First-principles data

Co substituting for Pt in 1T-PtS2 (P-3m1) (11.1% Co) was studied in PBEsol+DMFT, where its max. long-lived d moment (PM state) equals 0.048 Bohr magnetons and its highest instantaneous on-site magnetic moment of the d electrons equals 1.281 Bohr magnetons.
Within PBEsol+DMFT, a Co-for-Ni substitution (CoNi) in NiCu2Al2 (R-3m, #166) (substituted fraction x = 1/7) is found to have a max. long-lived d moment (PM state) of 1.594 Bohr magnetons and a highest instantaneous on-site magnetic moment of the d electrons of 1.863 Bohr magnetons.
Within PBEsol+DMFT, a Bi-for-Mn substitution (BiMn) (12-fold site) in Mn4N (Pm-3m, #221) (3.12% Bi doping) is found to have a max. long-lived d moment (PM state) of 3.082 Bohr magnetons and a highest instantaneous on-site magnetic moment of the d electrons of 3.402 Bohr magnetons.
Within PBEsol+DMFT, Co4ZnSi3 (R3, #146) is found to have a max. long-lived d moment (PM state) of 0.242 Bohr magnetons, a highest instantaneous on-site magnetic moment of the d electrons of 1.339 Bohr magnetons and a QP mass enhancement of 1.438.
Within PBEsol+DMFT, a Ni-for-Cr substitution (NiCr) (site 2 of 3) in Cr2Se3 (P-31c, #163) (substituted fraction x = 1/16) is found to have a max. long-lived d moment (PM state) of 3.112 Bohr magnetons and a highest instantaneous on-site magnetic moment of the d electrons of 3.362 Bohr magnetons.
Hf2TiVTa4Ge4 (Amm2, #38) was studied in PBEsol+DMFT, where its max. long-lived d moment (PM state) equals 0.501 Bohr magnetons, its highest instantaneous on-site magnetic moment of the d electrons equals 2.022 Bohr magnetons and its QP mass enhancement equals 1.166.
Within PBEsol+DMFT, Rh4Al (I4/m, #87) is found to have a max. long-lived d moment (PM state) of 0.111 Bohr magnetons, a highest instantaneous on-site magnetic moment of the d electrons of 1.269 Bohr magnetons and a QP mass enhancement of 1.206.
A neutral Pt vacancy (VPt) in FePt2Ga (I4/mmm, #139) (32-atom host supercell) was studied in PBEsol+DMFT, where its max. long-lived d moment (PM state) equals 2.818 Bohr magnetons and its highest instantaneous on-site magnetic moment of the d electrons equals 2.953 Bohr magnetons.
Within PBEsol+DMFT, a (10-10) slab of Ag2Cr2TiSe6 (P-31m, #162) (film thickness 5.4 Å) is found to have a max. long-lived d moment (PM state) of 2.258 Bohr magnetons and a highest instantaneous on-site magnetic moment of the d electrons of 2.835 Bohr magnetons.
Within PBEsol+DMFT, a (100)-oriented slab of LaNiCuSi2 (~8 Å thick, indexed on the ordered crystal's axes) is found to have a max. long-lived d moment (PM state) of 0.055 Bohr magnetons, a highest instantaneous on-site magnetic moment of the d electrons of 0.993 Bohr magnetons and a QP mass enhancement of 1.054.
Within PBEsol+DMFT, a (001) slab of ZrVSb (I4/mmm, #139) (film thickness 14.3 Å) is found to have a max. long-lived d moment (PM state) of 0.380 Bohr magnetons, a highest instantaneous on-site magnetic moment of the d electrons of 1.879 Bohr magnetons and a QP mass enhancement of 1.317.
A (11-20) slab of FeCN2 (P6_3/mmc, #194) (film thickness 7.6 Å) was studied in PBEsol+DMFT (remark: not the ground state), where its max. long-lived d moment (PM state) equals 3.706 Bohr magnetons and its highest instantaneous on-site magnetic moment of the d electrons equals 3.749 Bohr magnetons.
A (110) slab of HfNbMn2 (P4/mmm, #123) (film thickness 4.3 Å) was studied in PBEsol+DMFT, where its max. long-lived d moment (PM state) equals 1.268 Bohr magnetons, its highest instantaneous on-site magnetic moment of the d electrons equals 2.330 Bohr magnetons and its QP mass enhancement equals 2.202.
Al substituting for Ge in MnGeN2 (Pna21) (1 in 8) was studied in PBEsol+DMFT, where its max. long-lived d moment (PM state) equals 4.639 Bohr magnetons and its highest instantaneous on-site magnetic moment of the d electrons equals 4.681 Bohr magnetons.
A (100) slab of Ru5Ir4 (I4/mmm, #139) (film thickness 4.0 Å) was studied in PBEsol+DMFT, where its max. long-lived d moment (PM state) equals 0.206 Bohr magnetons, its highest instantaneous on-site magnetic moment of the d electrons equals 1.643 Bohr magnetons and its QP mass enhancement equals 1.171.
Within PBEsol+DMFT, a (100) slab of Ni8Sb (I4/mmm, #139) (film thickness 11.3 Å) is found to have a max. long-lived d moment (PM state) of 0.633 Bohr magnetons, a highest instantaneous on-site magnetic moment of the d electrons of 1.038 Bohr magnetons and a QP mass enhancement of 2.162.
Within PBEsol+DMFT, T′-La2CuO4 (I4/mmm, #139) is found to have a max. long-lived d moment (PM state) of 0.164 Bohr magnetons and a highest instantaneous on-site magnetic moment of the d electrons of 0.741 Bohr magnetons.
Ba2LaRuO6 (P-1, #2) was studied in PBEsol+DMFT (remark: not the ground state), where its max. long-lived d moment (PM state) equals 2.407 Bohr magnetons and its highest instantaneous on-site magnetic moment of the d electrons equals 2.717 Bohr magnetons.
Within PBEsol+DMFT, D03 Fe3Al is found to have a max. long-lived d moment (PM state) of 2.209 Bohr magnetons and a highest instantaneous on-site magnetic moment of the d electrons of 2.537 Bohr magnetons.
Within PBEsol+DMFT, Sr2CoPtN (P4/mmm, #123) is found to have a max. long-lived d moment (PM state) of 1.611 Bohr magnetons and a highest instantaneous on-site magnetic moment of the d electrons of 1.960 Bohr magnetons.
Within PBEsol+DMFT, Mn substituting for Zr in Zr4Co7Ge6 (Im-3m) (25% Mn) is found to have a max. long-lived d moment (PM state) of 3.509 Bohr magnetons and a highest instantaneous on-site magnetic moment of the d electrons of 3.670 Bohr magnetons.
Within PBEsol+DMFT, MgLu2Ni9 (R3m, #160) is found to have a max. long-lived d moment (PM state) of 0.159 Bohr magnetons, a highest instantaneous on-site magnetic moment of the d electrons of 1.015 Bohr magnetons and a QP mass enhancement of 1.669.
Within PBEsol+DMFT, an As-for-Bi substitution (AsBi) in NaMnBi (P4/nmm, #129) (substituted fraction x = 1/8) is found to have a max. long-lived d moment (PM state) of 4.635 Bohr magnetons and a highest instantaneous on-site magnetic moment of the d electrons of 4.676 Bohr magnetons.
Within PBEsol+DMFT, VWB4 (Pmmm, #47) is found to have a max. long-lived d moment (PM state) of 0.279 Bohr magnetons, a highest instantaneous on-site magnetic moment of the d electrons of 1.816 Bohr magnetons and a QP mass enhancement of 1.186.